First-principles data

* isolated neutral Si–Te atom pair, lowest electronic state found, head-on collision, vs. center-of-mass energy: scalar-relativistic PBE0 (remark: not checked against measurements) r_min(E = 1 eV) 1.756 angstrom, r_min(E = 3 eV) 1.698 angstrom, r_min(E = 10 eV) 1.561 angstrom, r_min(E = 30 eV) 1.349 angstrom, r_min(E = 100 eV) 1.051 angstrom, r_min(E = 300 eV) 0.800 angstrom
* isolated neutral S–Ca atom pair, lowest electronic state found, head-on collision, vs. center-of-mass energy: scalar-relativistic PBE0 (remark: not checked against measurements) r_min(E = 1 eV) 1.742 angstrom, r_min(E = 3 eV) 1.667 angstrom, r_min(E = 10 eV) 1.494 angstrom, r_min(E = 30 eV) 1.229 angstrom, r_min(E = 100 eV) 0.953 angstrom, r_min(E = 300 eV) 0.700 angstrom